With r²SCAN+D4, we obtain for a sheet of BiSbSe3 (remark: doubtful) an E_vac − E_VBM of 5.91 eV.
Calculations on a sheet of Ge2PBr (+1% biaxial strain in its plane) with DFT-r2SCAN yield an E_vac − E_VBM of 5.66 eV.
Calculations on an atomically thin sheet of BiSbSeTe2 with DFT-PBEsol (remark: doubtful) yield an E_vac − E_VBM of 5.32 eV.
Calculations on an atomically thin sheet of Sn2STe (biaxial strain ε_∥ = +1%) with DFT-PBEsol yield an E_vac − E_VBM of 4.30 eV.
With DFT-r2SCAN, we obtain for an atomically thin sheet of Ga2SeS (biaxial strain ε_∥ = +2%) (remark: doubtful) an E_vac − E_VBM of 6.10 eV.
With HSE06@PBE, we obtain for a sheet of CaH4ZnO4 (-0.5% biaxial strain in its plane) an E_vac − E_VBM of 5.94 eV.
With PBE0@PBE, we obtain for an atomically thin sheet of PbSeO3 an E_vac − E_VBM of 7.18 eV.
Calculations on an atomically thin sheet of V2MoO8 (+1% uniaxial strain along the shortest lattice vector) with DFT (LDA) (remark: doubtful) yield an E_vac − E_VBM of 8.69 eV.